{"compound": "Mg2FeGe2", "space_group": "C2/m, #12", "method": "r²SCAN", "magnetic moment [Bohr magnetons per atom]": 0.00}